First-principles data

Ti2Hf3C3N2 (space group R3m), neutral H interstitial, 40-atom cell, from the pure elements | SevenNet-0 (machine-learned potential) | formation energy 1.55 eV
NbPt12Zn3 (space group P4/mmm), Al(Pt) center (site 1 of 5), 1/24 substitution | N12 | density of states within about 0.4 eV of the Fermi level 0.673 states/eV per atom